Simulation summary

PBEsol+SOC gives the (110) surface of Ti5Co3Al2 (P4/mmm) (4.0 Å film) a net magnetization of 0.11 μB/atom.